Computed values

r²SCAN+rVV10//rev-vdW-DF2 run on reaction TiI2* + H* → TiI* + HI* on Al-terminated γ-TiAl(110) (remark: the same calculation in rev-vdW-DF2 missed its lab check; the energy of spin polarization is rev-vdW-DF2's; only an estimate, as no saddle converged; the slab's lower magnetic state isn't used; the top lies below the separated reactants or products) finished: E_a relative to separately adsorbed reactants = 2.59 eV
RPBE//rev-vdW-DF2 run on elementary step MoO(OH)Cl2* + H* → MoOCl2* + H2O* on Mo(110) (remark: the saddle is only one stage's, and another may be higher; DFT didn't follow the whole path; further bonds break past the saddle) finished: E_a relative to separately adsorbed reactants = 1.16 eV
rev-vdW-DF2 run on reaction Co(acac)3* + H* → Co(acac)2* + Hacac* on Co/Si-terminated CoSi(100), Hacac: acetylacetone (enol), acac: acetylacetonate (remark: this method missed its lab check; the saddle is only one stage's, and another may be higher; DFT didn't follow the whole path) finished: E_a relative to separately adsorbed reactants = 0.96 eV
rev-vdW-DF2 run on the reaction CH3OH* + F* → CH3O* + HF* on Ir(111) (remark: this method missed its lab check; a lower minimum lies just before the saddle; the top lies below the separated reactants or products) finished: E_a relative to separately adsorbed reactants = 0.20 eV
rev-vdW-DF2 run on reaction HF* + O* → OH* + F* on Ru(0001) (remark: this method missed its lab check) finished: E_a relative to separately adsorbed reactants = 0.14 eV
RPBE//rev-vdW-DF2 run on reaction AlI* + H* → Al* + HI* on Al/Rh-terminated RhAl(110) (remark: probably too high; only an estimate, as no saddle converged) finished: E_a relative to separately adsorbed reactants = 2.24 eV
rev-vdW-DF2 run on the reaction Me-amd* + N2H4* → HMe-amd* + NH2NH* on Cu(111), HMe-amd: N,N'-dimethylacetamidine, Me-amd: N,N'-dimethylacetamidinate (remark: this method missed its lab check) finished: E_a relative to separately adsorbed reactants = 0.45 eV
RPBE//rev-vdW-DF2 run on the reaction BCl* + H* → HCl* + B* on Rh(111) finished: E_a relative to separately adsorbed reactants = 2.09 eV
rev-vdW-DF2 run on reaction Co(iPr-amd)2* + H* → Co(iPr-amd)* + HiPr-amd* on Al/Co-terminated CoAl(110), HiPr-amd: N,N'-diisopropylacetamidine, iPr-amd: N,N'-diisopropylacetamidinate (remark: this method missed its lab check; the program warned about an electronic state) finished: E_a relative to separately adsorbed reactants = 2.12 eV
rev-vdW-DF2 run on the reaction NH* + O* → OH* + N* on N-terminated ε-TaN(10-11) (remark: this method missed its lab check; a much lower path may exist) finished: E_a relative to separately adsorbed reactants = 2.12 eV
RPBE//rev-vdW-DF2 run on reaction Ti(CH3CH(CH2)CH3)(N(CH3)2)2Cl* + H* → Ti(N(CH3)2)2Cl* + CH3CH(CH3)CH3* on Al-terminated Al3Ti(110) finished: E_a relative to separately adsorbed reactants = 0.17 eV
rev-vdW-DF2 run on AlBr* + H* → HBr* + Al* on Al3Ta(110) (Al termination) (remark: this method missed its lab check; the surface itself rearranges; only an estimate, as no saddle converged) finished: E_a relative to separately adsorbed reactants = 1.11 eV
rev-vdW-DF2 run on the reaction Ru(CH3)F4* + H* → RuF4* + CH4* on Al-terminated RuAl(100) (remark: this method missed its lab check; the saddle is only one stage's, and another may be higher; a much lower path may exist; DFT didn't follow the whole path) finished: E_a relative to separately adsorbed reactants = 1.37 eV
r²SCAN+rVV10//rev-vdW-DF2 run on the reaction WO(OH)Cl2* + H* → WOCl2* + H2O* on Si-terminated tetragonal WSi2(112) (remark: the same calculation in rev-vdW-DF2 missed its lab check; the surface itself rearranges; the saddle is only one stage's, and another may be higher; DFT didn't follow the whole path) finished: E_a relative to separately adsorbed reactants = 2.46 eV
rev-vdW-DF2 run on the reaction AlI2* + NiCl2* → AlClI2* + NiCl* on Al/Ni-terminated NiAl(110) (remark: this method missed its lab check; further bonds break past the saddle) finished: E_a relative to separately adsorbed reactants = 0.35 eV
rev-vdW-DF2 run on the reaction MoF6* + SiH3* → MoF5* + SiH3F* on Si-terminated hexagonal MoSi2(10-11) (remark: this method missed its lab check; the surface itself rearranges; only an estimate, as no saddle converged; further bonds break past the saddle) finished: E_a relative to separately adsorbed reactants = 1.68 eV